Simulation summary

formula & symmetry & functional & result \\
\hline
Li$_{2}$RhH$_{3}$ & Cmmm, #65 & r2SCAN & calculated density 4.54 g/cm3; signed distance to the hull of all other phases (positive above) 77 meV per atom; atomization energy per atom 2.97 eV/atom; density of states at the Fermi level 0.13 per eV per atom \\
BaFe$_{2}$N$_{2}$ & C2/c, #15 & r2SCAN & calculated density 5.88 g/cm3; atomization energy per atom 4.70 eV/atom \\
KGaTe$_{2}$ & I4/mcm, #140 & r2SCAN+rVV10 & calculated density 4.80 g/cm3; signed distance to the hull of all other phases (positive above) -54 meV per atom; atomization energy per atom 3.08 eV/atom \\
Mo$_{2}$IrB$_{3}$ & Cmcm, #63 & r2SCAN+rVV10 & calculated density 11.31 g/cm3; signed distance to the hull of all other phases (positive above) 129 meV per atom; atomization energy per atom 6.75 eV/atom; density of states at the Fermi level 0.31 per eV per atom \\
Re$_{2}$SiO$_{6}$ & P$\bar{3}$1m, #162 & r2SCAN & calculated density 9.96 g/cm3; atomization energy per atom 6.11 eV/atom \\
NaCaLuZn$_{3}$O$_{6}$ & P2$_{1}$2$_{1}$2$_{1}$, #19 & r2SCAN & calculated density 6.38 g/cm3; signed distance to the hull of all other phases (positive above) 77 meV per atom; atomization energy per atom 4.71 eV/atom \\
Na2LiC16Te & R-3m & r2SCAN & calculated density 2.44 g/cm3; signed distance to the hull of all other phases (positive above) 27 meV per atom; atomization energy per atom 6.54 eV/atom; density of states at the Fermi level 0.10 per eV per atom \\
LaRh3B & Pm-3m & LDA & calculated density 10.34 g/cm3; signed distance to the hull of all other phases (positive above) -34 meV per atom; density of states at the Fermi level 0.79 per eV per atom \\